Within r2SCAN+rVV10, AgBi₂SnSe₄ in P2/m, monoclinic is found to have a states at the Fermi level per eV per atom of its element (Ag 4d) of 0.012, a states at the Fermi level per eV per atom of its element (Bi 6s) of 0.005, a states at the Fermi level per eV per atom of its element (Bi 6p) of 0.58, a states at the Fermi level per eV per atom of its element (Sn 5s) of 0.020, a states at the Fermi level per eV per atom of its element (Sn 5p) of 0.44 and a states at the Fermi level per eV per atom of its element (Se 4p) of 0.093.

Within r²SCAN, Y₂Pd₂₁Si₆ in Fm-3m, cubic is found to have a states at the Fermi level per eV per atom of its element (Y 4d) of 0.42, a states at the Fermi level per eV per atom of its element (Pd 4d) of 0.29 and a states at the Fermi level per eV per atom of its element (Si 3p) of 0.54.

La₃Zn₄Sn₄ in C2/m, monoclinic was studied in r²SCAN, where its states at the Fermi level per eV per atom of its element (La 5d) equals 0.62, its states at the Fermi level per eV per atom of its element (La 4f) equals 0.083, its states at the Fermi level per eV per atom of its element (Zn 3d) equals 0.008, its states at the Fermi level per eV per atom of its element (Sn 5s) equals 0.011 and its states at the Fermi level per eV per atom of its element (Sn 5p) equals 0.18.

Ni₄Rh₄Cu in I4/mmm, tetragonal was studied in r²SCAN, where its states at the Fermi level per eV per atom of its element (Ni 3d) equals 1.04, its states at the Fermi level per eV per atom of its element (Rh 4d) equals 0.97 and its states at the Fermi level per eV per atom of its element (Cu 3d) equals 0.31.

body-centered cubic metallic silver was studied in r²SCAN, where its states at the Fermi level per eV per atom of its element (Ag 4d) equals 0.036.

Within r²SCAN, LaYRh₂In₄ in Amm2, orthorhombic is found to have a states at the Fermi level per eV per atom of its element (La 5d) of 0.50, a states at the Fermi level per eV per atom of its element (La 4f) of 0.065, a states at the Fermi level per eV per atom of its element (Y 4d) of 0.58, a states at the Fermi level per eV per atom of its element (Rh 4d) of 0.31, a states at the Fermi level per eV per atom of its element (In 5s) of 0.048 and a states at the Fermi level per eV per atom of its element (In 5p) of 0.32.

Within r²SCAN, ScZr₂Ga₂ in P4/mbm, tetragonal is found to have a states at the Fermi level per eV per atom of its element (Sc 3d) of 1.33, a states at the Fermi level per eV per atom of its element (Zr 4d) of 1.03, a states at the Fermi level per eV per atom of its element (Ga 4s) of 0.005 and a states at the Fermi level per eV per atom of its element (Ga 4p) of 0.15.

Within r²SCAN, Hf₃CrPt₁₂ in P4/mmm, tetragonal is found to have a states at the Fermi level per eV per atom of its element (Hf 5d) of 0.14, a states at the Fermi level per eV per atom of its element (Cr 3d) of 1.49 and a states at the Fermi level per eV per atom of its element (Pt 5d) of 0.50.